Calculated properties

| crystal | system | method | remark | result |
|---|---|---|---|---|
| near-interfacial B_Si defect with H incorporated in HfO₂-on-Si(001) | interface 1 (HfO₂ on the upper Si(001) face), 8.6 Å into the Si | DFT-r2SCAN | one site in one model; one charge is only metastable; the passivant doesn't stay bonded at the defect; the same calculation in HSE06 missed its lab check | transition level above valence band of Si (-1/-2) 1.35 eV |
| amorphous InGaZnO4 with 6.9 OH per nm² | C atom (in C4H11O3Si; bonded to 2 H, O and C; one of 2 alike) of the adsorbed product of the step O-Si(OEt)3* + H2O → O-Si(OH)(OEt)2* + EtOH (earlier: Si(OEt)4 binds at O-H and loses OEt as EtOH), coverage 0.86 per nm² | HSE06 ΔSCF on r2SCAN+rVV10 geometries | its lab check passed, but had no case like this; one small patch, and a learned potential made the glass; the surface is metastable, as it has a lower form; the product may have lower forms | core-level C 1s binding energy (from the vacuum level of the adsorbate-free surface, calibrated to one measured line) 290.96 eV |
| amorphous In-Ga-Zn oxide (In:Ga:Zn = 1:1:4) | O atom (neighbours Ga at 1.87 Å (which has 4 O), Zn at 1.94 Å (4 O), In at 2.13 Å (5 O); 2.86 Å from the defect) at an O vacancy (charge +2; the missing O was bonded to 1 In and 2 Zn; nearest metals Zn at 1.9 Å, Zn at 2.2 Å, Zn at 2.6 Å, In at 3.0 Å and In at 3.4 Å) | LAK with a full core hole on r2SCAN geometries | such values missed their lab check; a learned potential made the glass | shift of the onset of the O K-edge absorption (relative to the same atom without the defect) -0.51 eV; shift of the centroid of the O K-edge absorption (relative to the same atom without the defect) 0.03 eV |
| Cu(hfac) adsorbed on Al/Cu-terminated θ-CuAl2(101) | hfac: hexafluoroacetylacetonate | rev-vdW-DF2 | this method missed its lab check | formation energy (against Cu(s), H2O(g), CH4(g), HF(g) and H2(g)) 7.63 eV |
| otherwise uncovered AlN(101̄0) | reaction Cl* + H* → HCl(g) (recombinative desorption) at two top atoms that face each other across a trough (Al-Cl and N-H), cell area 1.23 nm² | r2SCAN+rVV10 | not checked against measurements | reaction energy (to the separated products) 3.30 eV |
| In-Zn-O in the amorphous phase (In:Zn at. ratio 1:1) | O atom (neighbours Zn at 1.93 Å (which has 4 O), Zn at 1.95 Å (4 O), Zn at 2.17 Å (4 O), In at 2.20 Å (5 O); 2.61 Å from the defect) at an O vacancy (charge +2; the missing O was bonded to 1 In and 3 Zn; nearest metals In at 1.9 Å, Zn at 2.2 Å, Zn at 2.6 Å, Zn at 3.0 Å and Zn at 3.3 Å), broadened by 1 eV, energy scale aligned to the experimental peak of ZnO | r2SCAN with half a core hole | such values missed their lab check; a learned potential made the glass; includes a lasting rearrangement of the glass | onset of the O K-edge absorption (where the cross-section reaches 0.25 Mb) 531.61 eV; centroid of the O K-edge absorption (over 528 to 548 eV) 538.63 eV; peak energy of the O K-edge absorption (1st of 4 peaks) 534.8 eV; peak energy of the O K-edge absorption (2nd of 4 peaks) 537.0 eV; peak energy of the O K-edge absorption (3rd of 4 peaks) 542.7 eV; peak energy of the O K-edge absorption (4th of 4 peaks) 545.9 eV |
| elemental silicon-I | pair made of Te at a substitutional site and Sb at a substitutional site, total magnetic moment 0 μB for q = +3 and 1 μB for q = +2 | DD-r2SCAN + one-dimensional multiphonon theory with HSE06 coupling | the pair isn't bound at some charges; depends on where the coupling is taken; such values missed their lab check badly, and real capture can be far faster | direct multiphonon capture cross-section at 300 K (hole capture at charge +2) 3.9e-21 cm² |
| solid CB4F6O (SMILES [O+]#C[B-](B(F)F)(B(F)F)B(F)F) | P21/c molecular crystal with 8 formula units in the primitive unit cell | rev-vdW-DF2 | this method missed its lab check on differences between like compounds; this functional's sublimation energies depend on the pseudopotentials | static sublimation energy (no vibrations) 70.5 kJ/mol; sublimation enthalpy at 298 K 66.0 kJ/mol; energy to separate the crystal into unrelaxed molecules 72.8 kJ/mol; energy change of a free molecule on relaxing from its shape in the crystal -2.2 kJ/mol |